DFT results

Co(C7H6N2)(H2O)5²⁺ (aq), octahedral, quartet, ligand bound by 1 ring N, protonated at ring N; ligand, in any protonation state: benzimidazole by B3LYP-D4/C-PCM with no outer waters => Co-N(ring) coordination bond length 2.072 Å, shortest Co–Ow bond distance 2.128 Å, longest Co–O(aqua) distance 2.159 Å
monocation [Co(C2H3N4)(H2O)5]⁺ in water solution, octahedral, quartet, ligand bound by 1 ring N; ligand, in any protonation state: 3-amino-1,2,4-triazole by B3LYP-D4/C-PCM with no outer waters => Co-N(ring) coordination bond length 2.068 Å, shortest Co–Ow bond distance 2.129 Å, longest Co–O(aqua) distance 2.167 Å